According to HSE06, LaLuS3 (space group Pnma) has a calculated bandgap energy of 3.38 eV.
According to LAK, hexagonal AgAl2AuO4 (space group No. 187) (1/1 superlattice) has a calculated bandgap energy of 0.81 eV.
At the LDA level, orthorhombic Al2NP (space group No. 31) ((001) plane strained biaxially by +1.5%) shows a calculated bandgap energy of 0.18 eV.
According to PBEsol, cubic CuMgTiZn (space group No. 216) (under biaxial strain of +3% in the (110) plane, other dimensions fixed) has a calculated bandgap energy of 0.00 eV.
According to LDA, trigonal As4CoNiW2 (space group No. 164) (at the lattice parameters of CoNiW2P4) has a calculated bandgap energy of 0.00 eV.
At the r2SCAN level, cubic FNa3Te (space group No. 221) (P = 6 GPa) shows a calculated bandgap energy of 3.76 eV.
According to vdW-DF3-opt2, orthorhombic NbTaV (space group No. 74) has a calculated bandgap energy of 0.00 eV.
According to LDA, Ag2ZnGeS4 (space group I-42m) has a calculated bandgap energy of 0.41 eV. In the lab, Ag2ZnGeS4 (I-42m) shows a band gap of 2.5 eV (tetragonal).